Calculated properties

- GeMgN$_{2}$ (space group P2$_{1}$/c), (010) in-plane biaxial strain of +2%, no out-of-plane cell relaxation: revTPSS electron band mass 0.23 m0
- Co3NiSi4 (space group R3), +1% biaxial strain in the (11-20) plane: GFN1-xTB (tight binding) energy relative to the unstrained structure 1.609 meV per atom, average in-plane stress (tensile positive) 2.103 GPa